Calculated properties

compound  space group  case  method  calculated minimum vertical band gap [eV]
CdGaAsS  R3m  -1% biaxial strain in the (0001) plane  GW (G₀W₀@HSE06)  1.788
normal spinel magnesium aluminate  -  -  MS-B86bl  5.705
tetragonal Li₂HgSiSe₄  I4̄, No. 82  -  r²SCAN  2.414
monoclinic HgZn₃S₂Se₂  Pm, No. 6  -  HSE06  1.819
rhombohedral RbKBaSrCl₆  R3, No. 146  -  DD-r2SCANH  8.838
trigonal Cd₂Mg₂STe₃  P3m1, No. 156  -  revM11  6.093
RbAu3S2  P-3m1  on the lattice of CsAu3S2  HSE06  3.416
monoclinic Au₂InAlS₂Se₂  C2, No. 5  -3% (010) biaxial strain, out-of-plane dimension fixed  HSE06  2.841